Within SG4, Ir3In (space group Pm-3m) is found to have a density of states within about 0.2 eV of the Fermi level of 1.029 states/eV per atom, a shear modulus (Hill average) of 98.89 GPa, a Young's modulus (Hill average) of 265.9 GPa, an elastic constant C11 of 358.4 GPa, an elastic constant C12 of 247.6 GPa and an elastic constant C44 of 145.7 GPa.